{"compound": "(101) CrPt surface", "space_group": "P4/mmm", "system": "10.8 Å thick", "method": "PBEsol+DMFT", "remark": "not the ground state", "maximum long-time d-shell magnetic moment in the paramagnetic phase [μ_B]": 3.889, "largest instantaneous d-shell magnetic moment [μ_B]": 4.055}
{"compound": "D03 Fe3Ga", "system": "cobalt replacing iron (Co_Fe) (next to 8 Fe), 1-in-24 replacement", "method": "PBEsol+DMFT", "maximum long-time d-shell magnetic moment in the paramagnetic phase [μ_B]": 2.351, "largest instantaneous d-shell magnetic moment [μ_B]": 2.628}
{"compound": "CoNiCuAl", "space_group": "F-43m", "system": "Sn substituting for Al, 1 in 8", "method": "PBEsol+DMFT", "maximum long-time d-shell magnetic moment in the paramagnetic phase [μ_B]": 0.334, "largest instantaneous d-shell magnetic moment [μ_B]": 1.404}
{"compound": "monoclinic aluminium niobate", "system": "tin replacing aluminum (Sn_Al), 1-in-6 replacement", "method": "PBEsol+DMFT", "maximum long-time d-shell magnetic moment in the paramagnetic phase [μ_B]": 0.836, "largest instantaneous d-shell magnetic moment [μ_B]": 1.522}
{"compound": "HfCo5", "space_group": "F-43m", "system": "neutral vacant hafnium site (Va_Hf), supercell of 24 atoms", "method": "PBEsol+DMFT", "maximum long-time d-shell magnetic moment in the paramagnetic phase [μ_B]": 1.509, "largest instantaneous d-shell magnetic moment [μ_B]": 1.848}
{"compound": "CuAuO2", "space_group": "P63/mmc", "method": "PBEsol+DMFT", "maximum long-time d-shell magnetic moment in the paramagnetic phase [μ_B]": 0.676, "largest instantaneous d-shell magnetic moment [μ_B]": 0.972}
{"compound": "Fe4Pt", "space_group": "I4/m", "method": "PBEsol+DMFT", "maximum long-time d-shell magnetic moment in the paramagnetic phase [μ_B]": 2.274, "largest instantaneous d-shell magnetic moment [μ_B]": 2.612}
{"compound": "FePtPdCu", "space_group": "I-4m2", "system": "Pb substituting for Pd, 1 in 8", "method": "PBEsol+DMFT", "maximum long-time d-shell magnetic moment in the paramagnetic phase [μ_B]": 2.870, "largest instantaneous d-shell magnetic moment [μ_B]": 2.998}
{"compound": "FeSb2O6", "space_group": "P42/mnm", "system": "neutral Fe vacancy, 36-atom cell", "method": "PBEsol+DMFT", "maximum long-time d-shell magnetic moment in the paramagnetic phase [μ_B]": 4.781, "largest instantaneous d-shell magnetic moment [μ_B]": 4.802}
{"compound": "HfZr2CrN4", "space_group": "I-4m2", "system": "neutral antisite zirconium on the hafnium sublattice (Zr_Hf), supercell of 32 atoms", "method": "PBEsol+DMFT", "maximum long-time d-shell magnetic moment in the paramagnetic phase [μ_B]": 3.067, "largest instantaneous d-shell magnetic moment [μ_B]": 3.316}
{"compound": "bcc iron", "space_group": "Im-3m", "system": "substitutional silicon (Si_Fe), 1-in-32 replacement", "method": "PBEsol+DMFT", "maximum long-time d-shell magnetic moment in the paramagnetic phase [μ_B]": 2.022, "largest instantaneous d-shell magnetic moment [μ_B]": 2.473}
{"compound": "(110) MnAgAl2 surface", "space_group": "P4/mmm", "system": "9.8 Å thick", "method": "PBEsol+DMFT", "maximum long-time d-shell magnetic moment in the paramagnetic phase [μ_B]": 3.313, "largest instantaneous d-shell magnetic moment [μ_B]": 3.490}
{"compound": "(100) LaNb2Al4 surface", "space_group": "I4/mmm", "system": "3.5 Å thick", "method": "PBEsol+DMFT", "maximum long-time d-shell magnetic moment in the paramagnetic phase [μ_B]": 0.139, "largest instantaneous d-shell magnetic moment [μ_B]": 1.769, "quasiparticle mass renormalisation": 1.054}
{"compound": "(11-20) FeCoNi2 surface", "space_group": "P-3m1", "system": "4.9 Å thick", "method": "PBEsol+DMFT", "maximum long-time d-shell magnetic moment in the paramagnetic phase [μ_B]": 2.779, "largest instantaneous d-shell magnetic moment [μ_B]": 2.908}
{"compound": "(001) HfZr2Cr2N5 surface", "space_group": "C2/m", "system": "9.8 Å thick", "method": "PBEsol+DMFT", "maximum long-time d-shell magnetic moment in the paramagnetic phase [μ_B]": 3.324, "largest instantaneous d-shell magnetic moment [μ_B]": 3.555}
{"compound": "Sc2MnS4", "space_group": "C2/m", "system": "Cu substituting for Mn, 1 in 4", "method": "PBEsol+DMFT", "maximum long-time d-shell magnetic moment in the paramagnetic phase [μ_B]": 4.688, "largest instantaneous d-shell magnetic moment [μ_B]": 4.722}
{"compound": "Cu2ZnO3", "space_group": "Pmmn", "system": "(100) surface, 3.9 Å film", "method": "PBEsol+DMFT", "maximum long-time d-shell magnetic moment in the paramagnetic phase [μ_B]": 0.842, "largest instantaneous d-shell magnetic moment [μ_B]": 0.939}
{"compound": "Hf2NiAsP", "space_group": "P63/mmc", "method": "PBEsol+DMFT", "maximum long-time d-shell magnetic moment in the paramagnetic phase [μ_B]": 0.011, "largest instantaneous d-shell magnetic moment [μ_B]": 0.965, "quasiparticle mass renormalisation": 1.019}
{"compound": "LiLa2RuO6", "space_group": "P21/c", "system": "neutral antisite lanthanum on the ruthenium sublattice (La_Ru), supercell of 40 atoms", "method": "PBEsol+DMFT", "remark": "not the ground state", "maximum long-time d-shell magnetic moment in the paramagnetic phase [μ_B]": 2.056, "largest instantaneous d-shell magnetic moment [μ_B]": 2.456}
{"compound": "NbSe2Cl2", "space_group": "P-1", "system": "molybdenum replacing niobium (Mo_Nb), 1-in-6 replacement", "method": "PBEsol+DMFT", "maximum long-time d-shell magnetic moment in the paramagnetic phase [μ_B]": 1.025, "largest instantaneous d-shell magnetic moment [μ_B]": 1.840}
{"compound": "IrMnO4", "space_group": "I41md", "system": "neutral interstitial oxygen (O_i), supercell of 24 atoms", "method": "PBEsol+DMFT", "maximum long-time d-shell magnetic moment in the paramagnetic phase [μ_B]": 2.942, "largest instantaneous d-shell magnetic moment [μ_B]": 3.140}
{"compound": "(010) Ga2V2O7 surface", "space_group": "C2/m", "system": "8.5 Å thick", "method": "PBEsol+DMFT", "maximum long-time d-shell magnetic moment in the paramagnetic phase [μ_B]": 0.768, "largest instantaneous d-shell magnetic moment [μ_B]": 1.606, "quasiparticle mass renormalisation": 2.468}
{"compound": "V2Pd", "space_group": "P4/nmm", "system": "neutral antisite vanadium on the palladium sublattice, supercell of 24 atoms", "method": "PBEsol+DMFT", "maximum long-time d-shell magnetic moment in the paramagnetic phase [μ_B]": 1.353, "largest instantaneous d-shell magnetic moment [μ_B]": 2.316}
{"compound": "tistarite (titanium sesquioxide)", "method": "PBEsol+DMFT", "maximum long-time d-shell magnetic moment in the paramagnetic phase [μ_B]": 0.161, "largest instantaneous d-shell magnetic moment [μ_B]": 1.329}